Ti3Ir3SiGe2 (No. 189) / MS-PBEl (remark: doubtful: it includes the strain energy of another functional's geometry) / energy of mixing from TiIrGe and TiIrSi in the P-62m structure: -24.95 meV/atom